Simulation summary

HSE06 run on Si-I, Co_i–Al_Si center, charge 0, spin 1, about C3v symmetry, nucleus: Si with 4 Si at 2.35 to 2.36 Å, 4.58 Å from the atom with the most spin, mean of 3 alike (remark: the isotropic part lacks core polarization) finished: smallest-magnitude principal value of the ²⁹Si hyperfine tensor = -3.60 MHz, ²⁹Si principal hyperfine coupling constant (intermediate in magnitude) = -3.76 MHz, largest-magnitude principal value of the ²⁹Si hyperfine tensor = -5.28 MHz
HSE06 run on Si2N2O (Cmc21), Al on Si's site, charge +1, spin 1, about C1 symmetry, nucleus: Si with 1 O at 1.61 Å and 3 N at 1.70 to 1.76 Å, 1.76 Å from the atom with the most spin (remark: the isotropic part lacks core polarization) finished: smallest-magnitude principal value of the ²⁹Si hyperfine tensor = 12.2 MHz, ²⁹Si principal hyperfine coupling constant (intermediate in magnitude) = 12.8 MHz, largest-magnitude principal value of the ²⁹Si hyperfine tensor = 13.1 MHz
HSE06 run on beta-Si3N4 (P6_3/m), H_i–V_N center, charge -1, spin 1/2, on the N site with 3 Si at a mean 1.74 Å, about C1 symmetry, nucleus: Si with 1 H at 1.58 Å and 3 N at 1.74 to 1.77 Å, with the most spin (remark: this charge is never the stable one; the isotropic part lacks core polarization) finished: smallest-magnitude principal value of the ²⁹Si hyperfine tensor = -492 MHz, ²⁹Si principal hyperfine coupling constant (intermediate in magnitude) = -495 MHz, largest-magnitude principal value of the ²⁹Si hyperfine tensor = -590 MHz
HSE06 run on zircon-type HfSiO4, V_Si defect, charge -2, spin 1, about C2 symmetry, nucleus: Si with 4 O at 1.62 to 1.63 Å, 3.4 Å from the atom with the most spin, mean of 2 alike (remark: this charge is never the stable one; the isotropic part lacks core polarization) finished: smallest-magnitude principal value of the ²⁹Si hyperfine tensor = 0.32 MHz, ²⁹Si principal hyperfine coupling constant (intermediate in magnitude) = -0.32 MHz, largest-magnitude principal value of the ²⁹Si hyperfine tensor = 0.53 MHz
HSE06 run on 4H-SiC (P6_3mc), V_Si–V_C center, 4H polytype, charge -3, spin 1/2, on the hexagonal site of C and the quasi-cubic site of Si, about Cs symmetry, nucleus: Si with 4 C at 1.87 to 1.90 Å, 6.2 Å from the atom with the most spin, mean of 2 alike (remark: the isotropic part lacks core polarization) finished: smallest-magnitude principal value of the ²⁹Si hyperfine tensor = -15.5 MHz, ²⁹Si principal hyperfine coupling constant (intermediate in magnitude) = -15.9 MHz, largest-magnitude principal value of the ²⁹Si hyperfine tensor = -19.4 MHz
HSE06 run on monoclinic HfO2 (P2_1/c), O_i–Si_Hf center, charge +1, spin 1/2, about C1 symmetry, nucleus: Si with 6 O at 1.72 to 1.88 Å, part of the defect, 1.83 Å from the atom with the most spin (remark: the isotropic part lacks core polarization) finished: smallest-magnitude principal value of the ²⁹Si hyperfine tensor = 15.8 MHz, ²⁹Si principal hyperfine coupling constant (intermediate in magnitude) = 17.0 MHz, largest-magnitude principal value of the ²⁹Si hyperfine tensor = 17.3 MHz
HSE06 run on zinc blende SiGe, H_i–V_Si center, an ordered alloy, charge -1, spin 1, about C3v symmetry, nucleus: Si with 4 Ge at 2.40 Å, 2.4 Å from the atom with the most spin, mean of 3 alike (remark: the isotropic part lacks core polarization) finished: smallest-magnitude principal value of the ²⁹Si hyperfine tensor = -0.37 MHz, ²⁹Si principal hyperfine coupling constant (intermediate in magnitude) = 0.52 MHz, largest-magnitude principal value of the ²⁹Si hyperfine tensor = -3.04 MHz
HSE06 run on α-quartz SiO2 (P3_221), H_i defect, charge 0, spin 1/2, about C2 symmetry, nucleus: Si with 4 O at 1.61 Å, 3.62 Å from the atom with the most spin, mean of 2 alike (remark: this charge is never the stable one; the isotropic part lacks core polarization) finished: smallest-magnitude principal value of the ²⁹Si hyperfine tensor = -2.15 MHz, ²⁹Si principal hyperfine coupling constant (intermediate in magnitude) = -2.67 MHz, largest-magnitude principal value of the ²⁹Si hyperfine tensor = -3.71 MHz